{"formula": "MoO2Cl2 adsorbed on Mo(110) already carrying 8.0 Cl adatoms per square nanometre", "case": "1.12 nm² surface supercell", "xc": "optB88-vdW//rev-vdW-DF2", "remark": "a rough estimate, and no saddle; the path's top lies elsewhere", "adlayer penetration energy, referenced to the gas-phase molecule [eV]": -0.11}
{"formula": "H2 adsorbed on the Cl-precovered (8.5 nm⁻²), Al/Ni-terminated NiAl(110) surface", "case": "0.94 nm² surface supercell", "xc": "rev-vdW-DF2", "remark": "a rough estimate, and no saddle", "adlayer penetration energy, referenced to the gas-phase molecule [eV]": 0.78}
{"formula": "Ru(acac)2(CO)2 adsorbed on Ru(0001) precovered with 1.9 acac per nm²", "case": "1.59 nm² cell, acac: acetylacetonate", "xc": "rev-vdW-DF2", "remark": "a rough estimate, and no saddle", "adlayer penetration energy, referenced to the gas-phase molecule [eV]": 0.22}
{"formula": "SiH4 adsorbed on Si-terminated C54-TiSi2(111) precovered with 4.4 CH3CH(CH3)O per nm²", "case": "1.36 nm² cell", "xc": "RPBE//rev-vdW-DF2", "remark": "the search may have missed a lower arrangement of the layer; a rough estimate, and no saddle", "adlayer penetration energy, referenced to the gas-phase molecule [eV]": 1.08}
{"formula": "Si3H8 adsorbed on Cl-precovered (9.2 nm⁻²) Si-terminated TaSi2(10-12)", "case": "1.53 nm² surface supercell", "xc": "optB88-vdW//rev-vdW-DF2", "remark": "may include a further rebuilding of the surface; the layer is metastable; a rough estimate, and no saddle; the path's top lies elsewhere", "adlayer penetration energy, referenced to the gas-phase molecule [eV]": 1.64}
{"formula": "IrH(PF3)4 adsorbed on Si-terminated IrSi(011) (axes b < a < c) precovered with 5.1 Cl per nm²", "case": "1.57 nm² surface supercell", "xc": "optB88-vdW//rev-vdW-DF2", "remark": "a rough estimate, and no saddle", "adlayer penetration energy, referenced to the gas-phase molecule [eV]": 0.30}
{"formula": "Al(C2H5)3 adsorbed on Al-terminated θ-CuAl2(001) precovered with 8.2 Cl per nm²", "case": "1.46 nm² cell", "xc": "RPBE//rev-vdW-DF2", "remark": "a rough estimate, and no saddle", "adlayer penetration energy, referenced to the gas-phase molecule [eV]": 1.35}